{"compound": "monoclinic ZrO2", "system": "aluminum-yttrium pair (Al_Zr–Y_Zr), charge state -2", "method": "r²SCAN", "remark": "such values missed their lab check, which had only other elements", "initial-state chemical shift of the zirconium 3d binding energy for one atom 2.9 Å from the centre of the defect, referenced to the perfect lattice [eV]": -0.66, "initial-state chemical shift of the zirconium 3d binding energy for one atom 3.0 Å from the centre of the defect, referenced to the perfect lattice [eV]": -0.40}